Calculations on Br₈Cs₃Mn₂Rb [P-3m1, trigonal] with r²SCAN+U+rVV10 shifted to the HSE06 gap yield a long-wavelength limit of the optical refractive index n_∞ of 1.67, a high-frequency relative permittivity of 2.80, a n at 589 nm of 1.70, a birefringence Δn at long wavelengths of 0.044, a birefringence at a wavelength of 589 nm of 0.048 and an Abbe's number of 33.
Calculations on Ho₂Pb₃S₁₂Sn₃ [Pmc2₁, orthorhombic] with r²SCAN shifted to the HSE06 gap yield a long-wavelength limit of the optical refractive index n_∞ of 2.91, a high-frequency relative permittivity of 8.44, a n at 589 nm of 3.30, a birefringence Δn at long wavelengths of 0.058, a birefringence at a wavelength of 589 nm of 0.174 and a threshold energy for direct absorption of 1 per micrometer of 1.91 eV.
With r²SCAN+rVV10 shifted to the HSE06 gap, we obtain for Ga2Te2S [Cc] a long-wavelength limit of the optical refractive index n_∞ of 2.77, a high-frequency relative permittivity of 7.65, a n at 589 nm of 3.07, a birefringence Δn at long wavelengths of 0.078, a birefringence at a wavelength of 589 nm of 0.141 and a threshold energy for direct absorption of 1 per micrometer of 2.55 eV.
Calculations on Cd₂InNaO₄ [I-42m, tetragonal] with r²SCAN shifted to the HSE06 gap yield a long-wavelength limit of the optical refractive index n_∞ of 1.99, a high-frequency relative permittivity of 3.95, a n at 589 nm of 2.34, a birefringence Δn at long wavelengths of 0.004, a birefringence at a wavelength of 589 nm of 0.002 and a threshold energy for direct absorption of 1 per micrometer of 1.99 eV.
With r²SCAN shifted to the HSE06 gap, we obtain for AlO₆Sr₂V [Fm-3m, cubic] a long-wavelength limit of the optical refractive index n_∞ of 2.33, a high-frequency relative permittivity of 5.45, a n at 589 nm of 2.53, a threshold energy for direct absorption of 1 per micrometer of 2.75 eV, a calculated offset of the absorption onset above the band gap of 0.18 eV and a threshold energy for direct absorption of 10 per micrometer of 3.24 eV.
With r²SCAN shifted to the HSE06 gap, we obtain for F₈Na₆Zn [Fm-3m, cubic] a long-wavelength limit of the optical refractive index n_∞ of 1.34, a high-frequency relative permittivity of 1.80, a n at 589 nm of 1.35, an Abbe's number of 99, a threshold energy for direct absorption of 1 per micrometer of 8.56 eV and a calculated offset of the absorption onset above the band gap of 1.16 eV.
Calculations on C₇H₇NO₃ [P-1, triclinic] with r²SCAN+rVV10 shifted to the HSE06 gap yield a long-wavelength limit of the optical refractive index n_∞ of 1.77, a high-frequency relative permittivity of 3.12, a n at 589 nm of 1.84, a birefringence Δn at long wavelengths of 0.514, a birefringence at a wavelength of 589 nm of 0.638 and an Abbe's number of 12.
Calculations on Be₅Pt [F-43m, cubic] with r²SCAN shifted to the HSE06 gap yield a long-wavelength limit of the optical refractive index n_∞ of 4.33, a high-frequency relative permittivity of 18.7, a n at 589 nm of 5.21, a threshold energy for direct absorption of 1 per micrometer of 1.07 eV, a calculated offset of the absorption onset above the band gap of 0.75 eV and a threshold energy for direct absorption of 10 per micrometer of 1.56 eV.
Calculations on Ca2MgSnCl8 [P2/m] with r²SCAN+rVV10 shifted to the HSE06 gap yield a long-wavelength limit of the optical refractive index n_∞ of 1.83, a high-frequency relative permittivity of 3.33, a n at 589 nm of 1.87, a birefringence Δn at long wavelengths of 0.060, a birefringence at a wavelength of 589 nm of 0.063 and an Abbe's number of 25.
With r²SCAN shifted to the HSE06 gap, we obtain for NaFeAlH6 [P312] a long-wavelength limit of the optical refractive index n_∞ of 1.89, a high-frequency relative permittivity of 3.58, a n at 589 nm of 1.94, a birefringence Δn at long wavelengths of 0.199, a birefringence at a wavelength of 589 nm of 0.228 and an Abbe's number of 25.
Calculations on Au₂BaO₂ [I4₁/amd, tetragonal] with r²SCAN shifted to the HSE06 gap yield a long-wavelength limit of the optical refractive index n_∞ of 2.41, a high-frequency relative permittivity of 5.80, a n at 589 nm of 2.57, a birefringence Δn at long wavelengths of 0.000, a birefringence at a wavelength of 589 nm of 0.021 and a threshold energy for direct absorption of 1 per micrometer of 2.70 eV.
With r²SCAN+rVV10 shifted to the HSE06 gap, we obtain for C7H15N3O6 [P1] a long-wavelength limit of the optical refractive index n_∞ of 1.60, a high-frequency relative permittivity of 2.55, a n at 589 nm of 1.61, a birefringence Δn at long wavelengths of 0.133, a birefringence at a wavelength of 589 nm of 0.141 and an Abbe's number of 57.